DFT results

Q: What does LDA give for the (100) surface of In2Ga3N2As3 (space group Imm2) (7.8 Å film)?
A: The ionization potential is 4.9 eV.

Task: estimate the r2SCAN+D3(BJ) result for a sheet of rhombohedral PbHgTe2 (space group R3m, no. 160) (1 layer).
Answer: ionization potential 5.4 eV

Q: What does r2SCAN+rVV10 give for a sheet of rhombohedral SnSb2Te4 (space group R-3m, no. 166) (2 layers)?
A: The ionization potential is 4.7 eV.

Q: What does rSCAN give for a rhombohedral Cd2STe(11-20) slab (space group R3m, no. 160) (6.7 Å film)?
A: The ionization potential is 5.8 eV.

Task: estimate the PBE+D3(BJ) result for a CuPt-ordered InGaP2(11-20) slab (space group R3m, no. 160) (6.0 Å film).
Answer: ionization potential 5.2 eV

Task: estimate the PBEsol result for a trigonal SrAs2O6(11-20) slab (space group P-31m, no. 162) (4.9 Å film).
Answer: ionization potential 6.6 eV

Task: estimate the PBE result for the (0 1 0) surface of orthorhombic zinc silicate (Zn2SiO4) (space group Pbam, no. 55) (9.4 Å film).
Answer: ionization potential 5.7 eV

Q: What does PBE+D3(BJ) give for a sheet of trigonal WSSe (space group P-3m1, no. 164) (2 layers) (remark: doubtful)?
A: The ionization potential is 4.3 eV.

Q: What does HSE06@PBE give for an orthorhombic GeSnO4(0 1 0) slab (space group Cmmm, no. 65) (6.6 Å film)?
A: The ionization potential is 9.1 eV.

Q: What does r2SCAN give for a sheet of 1T-tin diselenide (1 layer)?
A: The ionization potential is 6.3 eV.

Q: What does HSE06@PBE give for a monoclinic Ge2STe(0 1 0) slab (space group Cm, no. 8) (6.0 Å film)?
A: The ionization potential is 5.0 eV.

Q: What does r2SCAN+rVV10 give for a sheet of Janus SnSSe (space group P3m1, no. 156) (2 layers) (remark: doubtful)?
A: The ionization potential is 6.7 eV.